Within GGA-PBE, Al-site Ge in ordered CuGa0.5Al0.5S2 in #82 (1 in 4) (remark: doubtful) is found to have a net spin magnetic moment per cell of 0.089 μB and a largest atomic spin magnetic moment of 0.013 μB.

N-site O in Li4NH in #15 (1 in 4) was studied in r2SCAN meta-GGA, where its net spin magnetic moment per cell equals 1 μB and its largest atomic spin magnetic moment equals 0.024 μB.

A neutral Al monovacancy (next to 1 As and 3 Bi) in GaAl3As3Bi in #160 (32-atom cell) was studied in r2SCAN meta-GGA (remark: doubtful: the moment doesn't fit the electron count, so bands are partly filled on this k-mesh), where its net spin magnetic moment per cell equals 1.101 μB and its largest atomic spin magnetic moment equals 0.136 μB.

A neutral Si monovacancy in Mg2Si in #225 (24-atom cell) was studied in TASK (remark: doubtful: the moment doesn't fit the electron count, so bands are partly filled on this k-mesh), where its net spin magnetic moment per cell equals 0.963 μB and its largest atomic spin magnetic moment equals 0.014 μB.

As-site C (site 1 of 2) in Ga6P3As2Sb in #156 (1 in 6) was studied in DFT-LDA (remark: doubtful), where its net spin magnetic moment per cell equals 0.000 μB and its largest atomic spin magnetic moment equals 0.000 μB.

Within PBE+D3(BJ), Se-site I (site 2 of 3) in Hf2ZrSe6 in #164 (1 in 24) (remark: doubtful) is found to have a net spin magnetic moment per cell of 0.290 μB and a largest atomic spin magnetic moment of 0.036 μB.

Within GGA-PBE, a neutral In monovacancy in ordered InGa0.5Al0.5O3 in #187 (30-atom cell) is found to have a net spin magnetic moment per cell of 2.998 μB and a largest atomic spin magnetic moment of 0.298 μB.

Within GGA-PBEsol, neutral H in an interstitial position in rock-salt TlBr (32-atom cell) is found to have a net spin magnetic moment per cell of 1 μB.

A neutral Cd monovacancy in CdZnSiO4 in #24 (28-atom cell) was studied in GGA-PBE, where its net spin magnetic moment per cell equals 2 μB and its largest atomic spin magnetic moment equals 0.249 μB.

Ga-site Si (site 4 of 4) in ordered GaTe0.25Se0.25S0.5 in #156 (1 in 16) was studied in vdW-DF-cx (remark: doubtful), where its net spin magnetic moment per cell equals 0.027 μB and its largest atomic spin magnetic moment equals 0.002 μB.

In-site Hg (site 3 of 4) in ordered In0.875Al0.125N in #111 (7.14% Hg) was studied in GGA-PBE (remark: doubtful), where its net spin magnetic moment per cell equals 0.258 μB and its largest atomic spin magnetic moment equals 0.044 μB.

Within WC, a neutral native Sb interstitial in ordered Ga0.25Al0.75Sb0.5As0.5 in #38 (32-atom cell) (remark: doubtful) is found to have a net spin magnetic moment per cell of 0.051 μB and a largest atomic spin magnetic moment of 0.009 μB.

Ti-site Nb (site 2 of 2) in ordered Hf0.25Ti0.75O2 in #115 (16.7% Nb) was studied in r2SCAN meta-GGA (remark: doubtful), where its net spin magnetic moment per cell equals 0.375 μB and its largest atomic spin magnetic moment equals 0.141 μB.

Within r2SCAN+rVV10, Ge-site Fe in ZnGeN2 in #156 (1 in 9) (remark: doubtful: the moment doesn't fit the electron count, so bands are partly filled on this k-mesh) is found to have a net spin magnetic moment per cell of 4.26 μB and a largest atomic spin magnetic moment of 3.351 μB.

Within GGA-PBEsol, Ge-site In in a sheet of GeSe2 (1 in 12) (remark: doubtful) is found to have a net spin magnetic moment per cell of 0.453 μB and a largest atomic spin magnetic moment of 0.017 μB.

A neutral Eu monovacancy in EuB6 in #221 (28-atom cell) was studied in GGA-PBEsol, where its net spin magnetic moment per cell equals 19.63 μB and its largest atomic spin magnetic moment equals 6.551 μB.

Within GGA-PBE, O-site H (site 3 of 4) in ordered K0.5Rb0.5AlGeO4 in #143 (12.5% H) is found to have a net spin magnetic moment per cell of 1 μB and a largest atomic spin magnetic moment of 0.098 μB.

Within r2SCAN meta-GGA, Nb-site Ti in rhombohedral KNbO3 in #160 (1 in 7) is found to have a net spin magnetic moment per cell of 0.999 μB and a largest atomic spin magnetic moment of 0.085 μB.

O-site P (4-fold site) in M'-YTaO4 in #13 (6.25% P) was studied in GGA-PBEsol (remark: doubtful), where its net spin magnetic moment per cell equals 1 μB.

A neutral Hf vacancy in Rb2Hf2O5 in P4/mmm (36-atom cell) was studied in r2SCAN meta-GGA (remark: doubtful), where its net spin magnetic moment per cell equals 3.998 μB.

Within GGA-PBE, Sb substituting for Se in WVS2Se2 in P-6m2 (1 in 8) (remark: doubtful) is found to have a net spin magnetic moment per cell of 2.376 μB.

Within PW91, a neutral Ga monovacancy (site 3 of 4) in ordered Ga0.8Al0.2P0.2As0.8 in #1 (30-atom cell) is found to have a net spin magnetic moment per cell of 0.971 μB and a largest atomic spin magnetic moment of 0.090 μB.

A neutral Sr monovacancy in scheelite-type SrMoO4 in #88 (24-atom cell) was studied in GGA-PBE, where its net spin magnetic moment per cell equals 2 μB and its largest atomic spin magnetic moment equals 0.357 μB.

Within revPBE+D3(BJ), Zn-site Cu (site 1 of 2) in ordered Mg0.25Cd0.25Zn0.5O in #6 (12.5% Cu) is found to have a net spin magnetic moment per cell of 1 μB and a largest atomic spin magnetic moment of 0.797 μB.

As-site Si in InAl2P2As in #156 (1 in 9) was studied in GGA-PBE (remark: doubtful), where its net spin magnetic moment per cell equals 0.328 μB and its largest atomic spin magnetic moment equals 0.028 μB.

Within PW91, Te-site Sb in a sheet of InTeI (25% Sb) (remark: doubtful) is found to have a net spin magnetic moment per cell of 0.333 μB and a largest atomic spin magnetic moment of 0.046 μB.

A neutral Hf monovacancy in ordered Hf0.5Zr0.5O2 in #50 (24-atom cell) was studied in GGA-PBE, where its net spin magnetic moment per cell equals 4 μB and its largest atomic spin magnetic moment equals 0.572 μB.

Within GGA-PBE, O-site N (site 5 of 8) in SiO2 in #1 (12.5% N) is found to have a net spin magnetic moment per cell of 1 μB and a largest atomic spin magnetic moment of 0.803 μB.

A neutral P monovacancy in In2GaPAs2 in #156 (24-atom cell) was studied in GGA-PBE (remark: doubtful), where its net spin magnetic moment per cell equals 0.311 μB and its largest atomic spin magnetic moment equals 0.027 μB.

Within DFT-LDA, Ga-site Sn (site 1 of 2) in GaAl2N3 in #146 (1 in 8) (remark: doubtful) is found to have a net spin magnetic moment per cell of 0.481 μB and a largest atomic spin magnetic moment of 0.071 μB.

O-site N (site 2 of 3) in thortveitite-type In2Ge2O7 in #12 (14.3% N) was studied in mBJ, where its net spin magnetic moment per cell equals 1 μB and its largest atomic spin magnetic moment equals 0.615 μB.

Mg-site Tl in ordered KMg0.5Zn0.5F3 in #225 (14.3% Tl) was studied in HSEsol, where its net spin magnetic moment per cell equals 1 μB and its largest atomic spin magnetic moment equals 0.210 μB.